Computed values

a single Al adatom on monolayer 1T-PtS2 by r2SCAN+rVV10 (remark: may depend on the cell and k-mesh) -> distance to the closest S atom at the transition state for the easiest surface hop 2.55 angstrom, adatom height at the transition state of the easiest hop, relative to the clean surface's outermost atom 1.91 angstrom, QTAIM (Bader) charge at the saddle point of the lowest-barrier hop 0.89 e, adatom spin moment magnitude (Hirshfeld) at the lowest-barrier hopping saddle point 0.10 Bohr magnetons
single Ag adatom on 3%-biaxially-tensile-strained monolayer WS$_{2}$ by r2SCAN+rVV10 -> nearest-neighbour distance to S at the preferred adsorption site 2.77 angstrom, perpendicular height over the clean surface's highest atom, in the most favorable site 2.05 angstrom, Bader charge at the lowest-energy site 0.22 e, size of the adatom's Hirshfeld spin moment at its lowest-energy binding site 0.50 Bohr magnetons
single sulfur adatom supported on monolayer SnS$_{2}$ in the 1T phase by r2SCAN+rVV10 -> nearest-neighbour distance to S at the preferred adsorption site 1.99 angstrom, perpendicular height over the clean surface's highest atom, in the most favorable site 1.01 angstrom, Bader charge at the lowest-energy site -0.31 e, size of the adatom's Hirshfeld spin moment at its lowest-energy binding site 0.00 Bohr magnetons